C2 N4 Zr1 (No. 60) was studied in DFT (r2SCAN), where its high-frequency dielectric constant ε∞ equals 4.65.

double perovskite Ba2ScTaO6 (Fm-3m) was studied in DFT (r2SCAN), where its high-frequency dielectric constant ε∞ equals 4.55, its frequency of the softest optical mode at the Brillouin-zone center equals 112 1/cm, its frequency of the highest optical mode at the Γ point (LO–TO splitting included) equals 812 1/cm and its mean wavenumber of the polar vibrational modes equals 176 1/cm.

Be1 Br5 Na1 Pd1 (No. 6) was studied in DFT (r2SCAN), where its high-frequency dielectric constant ε∞ equals 3.93.

Within DFT (r2SCAN), LiZnN (F-43m) is found to have a high-frequency dielectric constant ε∞ of 6.47, a lowest optical phonon frequency of 342 1/cm, a frequency of the highest optical mode at the Γ point (LO–TO splitting included) of 610 1/cm and an in-phase vibration frequency of Li and its periodic replicas of 461 1/cm.

B1 Mg1 N2 Na1 (No. 119) was studied in DFT (r2SCAN), where its high-frequency dielectric constant ε∞ equals 3.27, its lowest optical phonon frequency equals 76 1/cm, its frequency of the highest optical mode at the Γ point (LO–TO splitting included) equals 1877 1/cm and its reciprocal effective permittivity for polarons (1/ε∞ − 1/ε0) equals 0.226.

Within DFT (PBEsol), orthorhombic CaZrO3 (Pnma) is found to have a high-frequency dielectric constant ε∞ of 4.68, a frequency of the softest optical mode at the Brillouin-zone center of 86 1/cm, a frequency of the highest optical mode at the Γ point (LO–TO splitting included) of 760 1/cm and a mean wavenumber of the polar vibrational modes of 129 1/cm.

Within DFT (r2SCAN), Sr3O2(O2) (C2/m) is found to have a high-frequency dielectric constant ε∞ of 3.41, a frequency of the softest optical mode at the Brillouin-zone center of -40 1/cm and a frequency of the highest optical mode at the Γ point (LO–TO splitting included) of 989 1/cm.

Within DFT (r2SCAN), C2 Li1 O2 (No. 12) is found to have a high-frequency dielectric constant ε∞ of 2.77, a lowest optical phonon frequency of 90 1/cm, a frequency of the highest optical mode at the Γ point (LO–TO splitting included) of 1850 1/cm and an in-phase vibration frequency of Li and its periodic replicas of 410 1/cm.

Within DFT (r2SCAN), Al1 Na1 S1 Se1 (No. 46) is found to have a high-frequency dielectric constant ε∞ of 4.67.

Zr(HPO4)2 (I41cd) was studied in DFT (r2SCAN), where its high-frequency dielectric constant ε∞ equals 2.61, its lowest optical phonon frequency equals 21 1/cm, its frequency of the highest optical mode at the Γ point (LO–TO splitting included) equals 3633 1/cm, its maximum refractive index n over all polarization directions equals 1.65 and its max. principal BEC of Zr equals 5.95 e.

Within DFT (r2SCAN), K2PtAs2 (Cmcm) is found to have a high-frequency dielectric constant ε∞ of 8.15, a frequency of the softest optical mode at the Brillouin-zone center of 24 1/cm and a frequency of the highest optical mode at the Γ point (LO–TO splitting included) of 289 1/cm.

Within DFT (r2SCAN), SnB2O3F2 (P31m) is found to have a high-frequency dielectric constant ε∞ of 3.32.

KAl(SO4)2 (P-3) was studied in DFT (r2SCAN), where its high-frequency dielectric constant ε∞ equals 2.36, its lowest optical phonon frequency equals 100 1/cm, its frequency of the highest optical mode at the Γ point (LO–TO splitting included) equals 1304 1/cm and its reciprocal effective permittivity for polarons (1/ε∞ − 1/ε0) equals 0.260.

Within DFT (r2SCAN), Al1 As2 Na3 (No. 72) is found to have a high-frequency dielectric constant ε∞ of 6.43.

Nd8 O19 Se9 Ti8 (No. 6) was studied in DFT (r2SCAN), where its high-frequency dielectric constant ε∞ equals 7.18, its lowest optical phonon frequency equals 29 1/cm, its frequency of the highest optical mode at the Γ point (LO–TO splitting included) equals 1016 1/cm, its max. principal BEC of Ti equals 9.15 e and its maximum refractive index n over all polarization directions equals 2.83.

Experiment gives MgF2 (P42/mnm) an electronic permittivity of 1.9 (rutile). rutile MgF2 was studied in DFT (r2SCAN), where its high-frequency dielectric constant ε∞ equals 1.95, its lowest optical phonon frequency equals 85 1/cm, its frequency of the highest optical mode at the Γ point (LO–TO splitting included) equals 623 1/cm and its reciprocal effective permittivity for polarons (1/ε∞ − 1/ε0) equals 0.317.

Rb2HgTe2 (Ibam) was studied in DFT (r2SCAN), where its high-frequency dielectric constant ε∞ equals 4.93, its frequency of the softest optical mode at the Brillouin-zone center equals 37 1/cm and its frequency of the highest optical mode at the Γ point (LO–TO splitting included) equals 130 1/cm.

K3ScV2O8 (P-3m1) was studied in DFT (r2SCAN), where its high-frequency dielectric constant ε∞ equals 3.36, its lowest optical phonon frequency equals 50 1/cm, its frequency of the highest optical mode at the Γ point (LO–TO splitting included) equals 1010 1/cm and its negative-permittivity bandwidth in the 770–1250 cm⁻¹ range equals 54 1/cm.

Ag1 S2 Sc1 (No. 160) was studied in DFT (r2SCAN), where its high-frequency dielectric constant ε∞ equals 7.44, its lowest optical phonon frequency equals 37 1/cm, its frequency of the highest optical mode at the Γ point (LO–TO splitting included) equals 399 1/cm and its in-phase vibration frequency of Ag and its periodic replicas equals 83 1/cm.

Within DFT (r2SCAN), Cl13 Na7 Zn3 (No. 173) is found to have a high-frequency dielectric constant ε∞ of 2.39, a frequency of the softest optical mode at the Brillouin-zone center of 10 1/cm, a frequency of the highest optical mode at the Γ point (LO–TO splitting included) of 341 1/cm and a mean wavenumber of the polar vibrational modes of 57 1/cm.

Within DFT (r2SCAN), SrIF (Pnma) is found to have a high-frequency dielectric constant ε∞ of 3.21, a lowest optical phonon frequency of 39 1/cm and a maximum vibrational wavenumber of 343 1/cm.

Within hybrid DFT (HSE06), Cl2 F1 K1 (No. 187) is found to have a high-frequency dielectric constant ε∞ of 2.26, a frequency of the softest optical mode at the Brillouin-zone center of 67 1/cm and a frequency of the highest optical mode at the Γ point (LO–TO splitting included) of 499 1/cm.

F7 Pb2 Rh1 (No. 14) was studied in DFT (r2SCAN), where its high-frequency dielectric constant ε∞ equals 3.40, its frequency of the softest optical mode at the Brillouin-zone center equals 36 1/cm, its frequency of the highest optical mode at the Γ point (LO–TO splitting included) equals 551 1/cm and its reciprocal effective permittivity for polarons (1/ε∞ − 1/ε0) equals 0.241.

Within DFT (r2SCAN), S4 Sc1 Ta1 (No. 82) is found to have a high-frequency dielectric constant ε∞ of 4.79, a lowest optical phonon frequency of 71 1/cm, a frequency of the highest optical mode at the Γ point (LO–TO splitting included) of 457 1/cm, a maximum refractive index n over all polarization directions of 2.27 and a max. principal BEC of Sc of 4.10 e.

Within hybrid DFT (HSE06), Cs2KBiF6 (Fm-3m) is found to have a high-frequency dielectric constant ε∞ of 2.20, a lowest optical phonon frequency of -62 1/cm and a maximum vibrational wavenumber of 459 1/cm.

C2 Lu2 O7 (No. 84) was studied in DFT (r2SCAN), where its high-frequency dielectric constant ε∞ equals 2.65, its frequency of the softest optical mode at the Brillouin-zone center equals 28 1/cm and its frequency of the highest optical mode at the Γ point (LO–TO splitting included) equals 1682 1/cm.

O4 S3 Sm4 (No. 38) was studied in DFT (r2SCAN), where its high-frequency dielectric constant ε∞ equals 5.48, its frequency of the softest optical mode at the Brillouin-zone center equals 85 1/cm, its frequency of the highest optical mode at the Γ point (LO–TO splitting included) equals 549 1/cm and its mean wavenumber of the polar vibrational modes equals 148 1/cm.

jeppeite (K2Ti6O13) was studied in hybrid DFT (HSE06), where its high-frequency dielectric constant ε∞ equals 4.34, its frequency of the softest optical mode at the Brillouin-zone center equals 89 1/cm and its frequency of the highest optical mode at the Γ point (LO–TO splitting included) equals 979 1/cm.

Hg2 In1 Li1 Te4 (No. 121) was studied in DFT (r2SCAN), where its high-frequency dielectric constant ε∞ equals 9.08.

Within DFT (r2SCAN), Na3 P1 S2 Se2 (No. 42) is found to have a high-frequency dielectric constant ε∞ of 4.35.

Within hybrid DFT (HSE06), cubic Li3Sb is found to have a high-frequency dielectric constant ε∞ of 8.91, a frequency of the softest optical mode at the Brillouin-zone center of 166 1/cm and a frequency of the highest optical mode at the Γ point (LO–TO splitting included) of 344 1/cm.

Within DFT (r2SCAN), Cu1 S3 Tl1 Zr1 (No. 63) is found to have a high-frequency dielectric constant ε∞ of 9.36, a lowest optical phonon frequency of 30 1/cm, a frequency of the highest optical mode at the Γ point (LO–TO splitting included) of 341 1/cm and an in-phase vibration frequency of Cu and its periodic replicas of 145 1/cm.